| compound | system | functional | Wiberg bond order (WBO) of the tin–oxygen bond to the leaving group |
|---|---|---|---|
| intermediate in the aqueous cleavage of the Sn-O bond of Sn(CH3)(OH)2-OSn(OH)2CH3 (a cluster model of a tin-oxo resist) by HF with H3O⁺ | 3 further explicit waters, etchant at 1 mol/L, its parts already together, a path on which the metal first binds the new group; at this point: with the bond whole and a new group other than water on the metal | ωB97M-V/SMD//B3LYP-D4 | 0.36 |